Within transition-state theory on ωB97M-V//r2SCAN+rVV10, HfCl4 adsorbed on a full inhibitor layer of 1,2,4-triazole (bound by triazole + OH* → C2H2N3* + H2O; 4.2 per nm²) on amorphous HfO₂ with 6.7 OH/nm² (1.19 nm² cell, gas at 10 Pa) (remark: not checked against measurements; one patch of a glass that a learned potential made; with estimated vibrations) is found to have a log10 of the equilibrium fractional coverage by the intact molecule at 250 °C, ignoring reactions of -0.1.